Calculated properties

Compound & Symmetry & Case & Theory & Remark & Result \\
\hline
orthorhombic NiCu$_{3}$ & Pmmn, orthorhombic & (0 0 1) slab, film thickness 12.9 Å & HSE06 & doubtful & DOS within ~0.2 eV of E$_{F}$ 0.273 states/eV per atom \\
tetragonal MnCoSn$_{4}$ & I422, tetragonal & (1 0 0) slab, film thickness 12.9 Å & WC & - & DOS within ~0.2 eV of E$_{F}$ 0.608 states/eV per atom; spin polarization ratio near the Fermi energy -21.54 %; largest atomic spin magnetic moment 3.362 Bohr magnetons \\
monoclinic Zr$_{6}$N$_{5}$ & C2/m, monoclinic & (1 1 0) slab, film thickness 4.6 Å & r2SCAN+SOC & - & DOS within ~0.2 eV of E$_{F}$ 0.639 states/eV per atom \\
hexagonal Mg$_{4}$IrPdIn$_{2}$ & P$\bar{6}$m2, hexagonal & (11$\bar{2}$0) slab, film thickness 11.5 Å & LDA & - & DOS within ~0.2 eV of E$_{F}$ 0.563 states/eV per atom \\
tetragonal Y$_{2}$PtAl & P4/mmm, tetragonal & (1 1 0) slab, film thickness 7.5 Å & SG4 & - & DOS within ~0.2 eV of E$_{F}$ 0.819 states/eV per atom \\
tetragonal WMoSi$_{2}$ & P4mm, tetragonal & (1 1 0) slab, film thickness 11.2 Å & MS-PBEl & - & DOS within ~0.2 eV of E$_{F}$ 0.490 states/eV per atom \\
B2 GdCu & - & - & WC & - & DOS within ~0.2 eV of E$_{F}$ 0.871 states/eV per atom; Fermi velocity averaged over the Fermi surface 4.353 10⁵ m/s; spin polarization ratio near the Fermi energy 2.73 %; largest atomic spin magnetic moment 6.978 Bohr magnetons \\
orthorhombic GdRhSi & Pnma, orthorhombic & (1 1 0) slab, film thickness 7.3 Å & optPBE-vdW & - & DOS within ~0.2 eV of E$_{F}$ 0.949 states/eV per atom; spin polarization ratio near the Fermi energy -12.02 %; largest atomic spin magnetic moment 6.794 Bohr magnetons \\
TaPt2SSe5 & Cm & sheet, 2 layers & rVV10 & - & DOS within ~0.2 eV of E$_{F}$ 0.547 states/eV per atom \\
monoclinic Sr$_{2}$NiGe$_{2}$ & C2/m, monoclinic & (0 1 0) slab, film thickness 8.6 Å & SG4 & - & DOS within ~0.2 eV of E$_{F}$ 0.588 states/eV per atom \\
Hf5Ru4Co & P4/mmm & (110) surface, 4.5 Å film & PBEsol & - & DOS within ~0.2 eV of E$_{F}$ 0.649 states/eV per atom \\
hexagonal CaCuAs & P$\bar{6}$m2, hexagonal & (11$\bar{2}$0) slab, film thickness 6.1 Å & LDA & - & DOS within ~0.2 eV of E$_{F}$ 0.163 states/eV per atom \\
tetragonal CrPd$_{4}$ & I4/m, tetragonal & (0 0 1) slab, film thickness 5.8 Å & MS1 & not the ground state & DOS within ~0.2 eV of E$_{F}$ 0.980 states/eV per atom; spin polarization ratio near the Fermi energy 55.38 %; largest atomic spin magnetic moment 3.656 Bohr magnetons \\
Mo2RhNi & Pmmm & (110) surface, 4.4 Å film & r2SCAN+rVV10 & - & DOS within ~0.2 eV of E$_{F}$ 0.965 states/eV per atom \\
Nb$_{6}$Ni$_{7}$ & - & (10-11) film, thickness ~8 Å, Zr replacing the outermost Nb atoms & PBEsol & - & DOS within ~0.2 eV of E$_{F}$ 1.142 states/eV per atom \\
rhombohedral Ti$_{3}$WRu$_{4}$ & R$\bar{3}$m, rhombohedral & (11$\bar{2}$0) slab, film thickness 8.6 Å & HSE12s & doubtful & DOS within ~0.2 eV of E$_{F}$ 0.486 states/eV per atom \\